DFT results

[TASK] near-interface N–H complex (N on the Si site) in Si3N4/Si(001), 2.1 Å from interface 1 on the Si side (remark: one site in one model; one charge is only metastable; includes a wider rearrangement of the stack; the same calculation in HSE06 missed its lab check): +2/+1 CTL with respect to the VBM of Si = -0.18 eV, +2/0 CTL with respect to the VBM of Si = -0.72 eV, +1/0 CTL with respect to the VBM of Si = -1.26 eV
[transition-state theory with Eckart tunneling on PW6B95-D3(BJ)//ωB97X-D3(BJ)] the gas-phase oxidative addition Rh(hfac)(CO)2 + Si2H6 → Rh(SiH3)2(hfac)(CO)2, hfac: hexafluoroacetylacetonate (remark: the same calculation in ωB97M-V missed its lab check on rates; may be far slower at low pressure): log10 of the high-pressure-limit rate constant (cm³ molecule⁻¹ s⁻¹) at 100 °C = -24.6, log10 of the high-pressure-limit rate constant (cm³ molecule⁻¹ s⁻¹) at 200 °C = -22.6, log10 of the high-pressure-limit rate constant (cm³ molecule⁻¹ s⁻¹) at 300 °C = -21.2, log10 of the high-pressure-limit rate constant (cm³ molecule⁻¹ s⁻¹) at 400 °C = -20.2
[PBEsol ΔSCF on HSE06 geometries] Si pseudomorphically strained on Si0.75Ge0.25(001), Si atom (bonded to 4 Si at 2.36 to 2.37 Å; 2.5 Å from the defect's centre; 0.7 Å into the Si from the interface) at interstitial H (charge -1; 1.9 Å into the Si from the interface) in a stack (remark: atoms' shifts narrowly missed their lab check; one small model of the interface; the frozen core made Si's shifts 12% too large in test molecules; includes this model's interface dipole): Si 2p binding energy shift referenced to the average in the interior of defect-free Si0.75Ge0.25 = -0.30 eV, initial-state component of the Si 2p binding-energy shift, referenced to the average peak position inside the pristine Si0.75Ge0.25 = -0.32 eV, Si 2p final-state shift vs. the average peak position in the interior of the pristine Si0.75Ge0.25 = 0.02 eV
[r²SCAN ΔSCF on r²SCAN+rVV10 geometries] silanol-terminated SiO2 (α-cristobalite, (101) face) with 4.9 single ≡Si–OH sites per nm², Cl atom (bonded to W; accepting an H bond from O; one of 2 alike) of intact adsorbed WCl5, adsorbate coverage of 0.61 per nm² (remark: its lab check passed, but had no case like this): Cl 2p3/2 core ionization energy (relative to the vacuum level of the surface with no adsorbate, calibrated using one experimental peak) = 204.39 eV
[transition-state theory on HSE06-D3(BJ)//r²SCAN+rVV10] H-covered Ge(111), reaction SnCl2(g) + H* → SnHCl2* (insertion in a surface bond) at a surface Ge atom, 1.25 nm² cell (remark: not checked against measurements): log10 of the gas-surface reaction rate in s⁻¹ per free site at a reactant gas pressure of 1 Torr and 300 °C = -4.7, log10 of the gas-surface reaction rate in s⁻¹ per free site at a reactant gas pressure of 1 Torr and 400 °C = -3.8, log10 of the gas-surface reaction rate in s⁻¹ per free site at a reactant gas pressure of 1 Torr and 500 °C = -3.1, log k (base 10, s⁻¹) referenced to the adsorbed state, T = 300 °C = 0.6, log k (base 10, s⁻¹) referenced to the adsorbed state, T = 400 °C = 2.4, log k (base 10, s⁻¹) referenced to the adsorbed state, T = 500 °C = 3.7
[HISS] undercoordinated Si atom (two bonds to O, one to Si, one dangling) near the boundary between SiO2 and the (110) surface of Si0.75Ge0.25 strained to a Si substrate, 1.4 Å into the amorphous SiO2 from interface 1, total charge -1, reaction: Si-H → H in one of that atom's back bonds (remark: one path at one site in one model; the bonds that change differ from those named; the reactants have a lower arrangement; the same calculation in HSE06 missed its lab check): forward barrier height = 0.35 eV
[r²SCAN] amorphous indium gallium zinc oxide with an atomic ratio of In:Ga:Zn = 2:1:3, In atom (bonded to 5 O; 2.60 Å from the defect) at two interstitial H from a split H2 (charge 0; as one H on metal and a hydroxyl; the metals nearest to either H are Zn at 1.7 Å, Zn at 1.8 Å, Zn at 2.2 Å, In at 2.6 Å and In at 2.8 Å) (remark: not checked against measurements; a learned potential made the glass; with the core hole its sign may differ): initial-state In 1s core-level shift (CLS) from the mean In binding energy in the defect-free film = 0.22 eV, defect-induced initial-state shift in the In 1s binding energy of the same atom = 0.35 eV
[r²SCAN] FE-phase HfO2 (Pca21) with [Y] = 12.5% of cation sites, compensating [V_O] = 3.12% of O sites and the dopants filling consecutive cation c-planes one by one, Hf28Y4O62 cell at zero stress, coherent polarization reversal via the tetragonal structure (remark: a more distorted form of the stress-free polar phase is lower): switched charge density along c divided by two (P_s) = 39.9 μC/cm²
[r²SCAN] interstitially incorporated W in amorphous SiO2, +1 charge state, average over supercells (remark: this method missed its lab check; a learned potential made the glass; an electronic state is unsure): activation barrier for moving 10 Å from the ground-state site = 2.12 eV
[RPBE//rev-vdW-DF2] SiH2Br2* → SiHBr2* + H* on the Mo/Si-terminated (110) surface of tetragonal MoSi2 (remark: not checked against measurements): ΔE_rxn (species adsorbed separately) = -0.03 eV
[HSE06 on r²SCAN geometries] indium gallium oxide (amorphous, 1 In per 1 Ga), O atom (bonded to 1 In and 2 Ga; 2.69 Å from the defect) at an O vacancy with one H 3.2 Å away (charge -1; as H on metal; the missing O was bonded to 3 In and 1 Ga; the metals nearest to the vacant site are Ga at 1.7 Å, In at 1.8 Å, In at 2.5 Å, Ga at 3.6 Å and Ga at 3.7 Å) (remark: such values missed their lab check; a learned potential made the glass; metals trap two of the electrons, and in HSE06 such forms are almost never as stable as charge +1): ¹⁷O NMR quadrupolar coupling parameter C_Q = 4.13 MHz
[r²SCAN + a Boltzmann size-effect model] CaAu2 in Imma, no. 74, (111) surface orientation, [1-10] transport direction, no grain boundaries, purely diffuse surface scattering (remark: not checked against measurements; its bulk resistivity comes from a calculation that missed its lab check): 295 K resistivity of a 5 nm-thick film = 38.1 μΩ·cm, 295 K resistivity of a 10 nm-thick film = 26.9 μΩ·cm, 295 K resistivity of a 20 nm-thick film = 20.8 μΩ·cm
[DD-r²SCAN] HfO2 in Pca21, C on O's site next to Sc on Hf's site, in its lowest form at each charge (remark: not checked against measurements): minimum eigenvalue of the elastic dipole tensor P(q = +3), electron chemical potential at the VBM (positive for a defect that expands the host) = 3.6 eV, elastic dipole tensor, middle principal component, q = +3, E_F at VBM, positive if the defect expands the lattice = 12.7 eV, largest principal value of the elastic dipole tensor in charge state +3 with the Fermi level at the VBM (positive for lattice expansion) = 18.1 eV
[GGA-PBEsol] a single H adatom on monolayer MoTe2 (remark: not checked against measurements; the program warned about an electronic state): energy of adsorption from the free atom (negative for stable adsorption) = -1.641 eV
[PBEsol ΔSCF on r²SCAN+rVV10 geometries] bare anatase TiO2(101), surface Ti atom (bonded to 5 O, and to C of the adsorbate; 0.7 Å below the adsorbate-free surface's top heavy atom) beside intact adsorbed pyrrole, coverage 0.86 per nm² (remark: its calibration, in a metal, may not carry over; less sure, as electrons probably drifted into a level that the hole pulls down; less sure for a transition metal in a compound): Ti 2p3/2 core ionization energy (relative to the vacuum level of the surface with no adsorbate, calibrated using one experimental peak) = 462.89 eV
[r²SCAN] diffusion of the interstitial N along the coincidence interface of tetragonal MoSi2(110) with N-terminated TiN(111), periodic interface cell with 4:9 surface cells, 0.1° between the lattices, TiN strain 0.9% × 0.6% (remark: this method missed its lab check; an idealized interface): energy of the defect at the boundary minus that of the same defect in bulk MoSi2 = -3.41 eV